MgPb3S4 (C2/m), +1% isotropic strain within the (001) plane
functional: DFT-HSE06
calculated smallest direct gap: 1.874 eV
hole mass (harmonic mean over directions): 0.241 m_e
energy relative to the unstrained cell: 1.425 meV/atom
mean in-plane stress, positive in tension: 0.976 GPa

Sn6SSe2Te3 (C2/m)
functional: DFT-PBEsol
volume: 28.1 Å³ per atom

MgCd2HgS4 (I-42m), under uniaxial strain of +1.6% in the [100] direction
functional: DFT-PBEsol
calculated smallest direct gap: 1.099 eV

CaAg2Ge2 (I4/mmm), +3% isotropic strain within the (001) plane
functional: SCAN
calculated band gap: 0.00 eV

AgAlSnS4 (C2)
functional: DFT-r2SCAN
calculated band gap: 1.29 eV

TlInO2 (Ima2)
functional: DFT-HSE06
calculated smallest direct gap: 2.914 eV

Nb3Co8Pt (P3m1)
functional: DFT-r2SCAN
magnetic moment: 1.13 μB per atom

MoPtAu (Cmmm)
functional: PET-OMat-S (machine-learned potential)
bulk modulus: 185 GPa